First-principles data

At the PBEsol on HSE06 geometries level, Si on Zn's site with added H (charge +3; 2.3 Å into the amorphous InGaZn4O7 from the interface; nearest its centre are O at 1.6 Å, Zn at 1.9 Å and Zn at 2.1 Å) in a stack of a-Al2O3/a-InGaZn4O7 stack (remark: atoms' shifts narrowly missed their lab check; one small model of the interface; includes a wider rearrangement of the stack) shows a defect-induced O 1s BE shift in the initial-state approximation (one atom, 2.6 Å from the defect center) of 0.77 eV, a defect-induced O 1s BE shift in the initial-state approximation (one atom, 2.8 Å from the defect center) of 0.19 eV, a defect-induced O 1s BE shift in the initial-state approximation (one atom, 2.9 Å from the defect center) of 0.84 eV, a defect-induced Zn 2p BE shift in the initial-state approximation (one atom, 3.3 Å from the defect center) of 0.68 eV, a defect-induced Zn 2p BE shift in the initial-state approximation (one atom, 3.5 Å from the defect center) of 1.21 eV and a defect-induced O 1s BE shift in the initial-state approximation (one atom, 3.6 Å from the defect center) of 1.29 eV.
According to PBEsol on HSE06 geometries, interstitial O (charge 0; 0.5 Å into the 4H-SiC from the interface at the C face (000-1) of 4H-SiC; nearest its centre are O at 0.0 Å, C at 1.4 Å and Si at 1.6 Å) in a stack of 4H-SiC with a nitrided SiO2 dielectric on its polar faces (remark: atoms' shifts narrowly missed their lab check; one small model of the interface; a lower structure may be missing) has a defect-induced O 1s BE shift in the initial-state approximation (one atom, 3.3 Å from the defect center) of 0.08 eV, a defect-induced N 1s BE shift in the initial-state approximation (one atom, 3.4 Å from the defect center) of 0.08 eV, a defect-induced C 1s BE shift in the initial-state approximation (one atom, 3.4 Å from the defect center) of 0.03 eV and a defect-induced Si 2p BE shift in the initial-state approximation (one atom, 3.5 Å from the defect center) of 0.14 eV.
At the PBEsol on HSE06 geometries level, a Si dangling bond (backed by three Si, a model of the Pb1 centre) (charge -1; 0.7 Å into the Si from the interface; nearest its centre are Si at 0.0 Å, Si at 2.3 Å and Si at 2.3 Å) in a stack of Si(001) with an overlayer of SiO2 (model 3) (remark: atoms' shifts narrowly missed their lab check; one small model of the interface) shows a defect-induced O 1s BE shift in the initial-state approximation (one atom, 3.6 Å from the defect center) of -0.49 eV, a defect-induced Si 2p BE shift in the initial-state approximation (one atom, 3.6 Å from the defect center) of -0.29 eV, a defect-induced Si 2p BE shift in the initial-state approximation (one atom, 3.7 Å from the defect center) of -0.39 eV, a defect-induced Si 2p XPS binding energy shift in the initial-state approximation, averaged over 2 atoms located 3.8 Å from the center of the defect of -0.41 eV, a defect-induced O 1s BE shift in the initial-state approximation (one atom, 3.9 Å from the defect center) of -0.35 eV and a defect-induced Si 2p BE shift in the initial-state approximation (one atom, 3.9 Å from the defect center) of -0.42 eV.
At the PBEsol on HSE06 geometries level, an O vacancy (charge +2; 3.9 Å into the amorphous Al2O3 from the interface at the N face (000-1) of Al0.25Ga0.75N; nearest its centre are O at 1.1 Å, Al at 1.9 Å and O at 2.0 Å) in a stack of Al2O3/Al0.25Ga0.75N(0001) (remark: atoms' shifts narrowly missed their lab check; one small model of the interface; the glass has partly ordered; includes a wider rearrangement of the stack; atoms move off their sites) shows a defect-induced O 1s BE shift in the initial-state approximation (one atom, 1.1 Å from the defect center) of 1.12 eV, a defect-induced Al 2p BE shift in the initial-state approximation (one atom, 1.9 Å from the defect center) of 0.52 eV, a defect-induced O 1s BE shift in the initial-state approximation (one atom, 2.0 Å from the defect center) of 0.25 eV, an initial-state Al 2p BE shift due to the defect for the atom with the lower of 2 distinct values 2.2 Å from its center of 0.30 eV, a defect-induced Al 2p XPS binding energy shift in the initial-state approximation for the one atom of the higher-valued of 2 types located 2.2 Å from the center of the defect of 0.78 eV and a defect-induced Al 2p BE shift in the initial-state approximation (one atom, 2.4 Å from the defect center) of 0.54 eV.
At the PBEsol on HSE06 geometries level, an O vacancy with added 2 H (charge 0; 0.3 Å into the amorphous SiO2 from the interface; nearest its centre are O at 1.8 Å, H at 2.0 Å and O at 2.2 Å) in a stack of monoclinic HfO2(001) on amorphous SiO2 (remark: atoms' shifts narrowly missed their lab check; one small model of the interface; atoms move off their sites) shows an initial-state O 1s BE shift due to the defect for the atom with the lower of 2 distinct values 4.1 Å from its center of -0.05 eV, a defect-induced O 1s XPS binding energy shift in the initial-state approximation for the one atom of the higher-valued of 2 types located 4.1 Å from the center of the defect of 0.17 eV, a defect-induced O 1s BE shift in the initial-state approximation (one atom, 4.2 Å from the defect center) of -0.02 eV, a defect-induced O 1s BE shift in the initial-state approximation (one atom, 4.4 Å from the defect center) of -0.33 eV, a defect-induced O 1s BE shift in the initial-state approximation (one atom, 4.6 Å from the defect center) of 0.03 eV and a defect-induced O 1s BE shift in the initial-state approximation (one atom, 4.9 Å from the defect center) of 0.06 eV.
According to PBEsol on HSE06 geometries, a Si dangling bond (backed by three Si) (charge +1; 1.0 Å into the Si from the interface; nearest its centre are Si at 0.0 Å, Si at 2.3 Å and Si at 2.3 Å) in a stack of Si(001) with an overlayer of HfSiO4 (remark: atoms' shifts narrowly missed their lab check; one small model of the interface) has a defect-induced O 1s XPS binding energy shift in the initial-state approximation, averaged over 2 atoms located 4.3 Å from the center of the defect of 0.12 eV.